Computed values

Compound; Symmetry; System; Theory; Isotropic ¹³C hyperfine coupling a [MHz]; Axial ¹³C hyperfine coupling b (A∥ = a + 2b) [MHz]; Net spin on the atom (in its Voronoi cell) [electrons]
3C-SiC; F-43m; Fe on Si's site, 3C polytype, charge -1, spin 5/2, about Td symmetry, nucleus: C with 4 Si at 1.88 to 1.89 Å, 3.61 Å from the atom with the most spin, mean of 12 alike; DD-PBE0 on HSE06 geometries; -0.20; 0.32; 0.003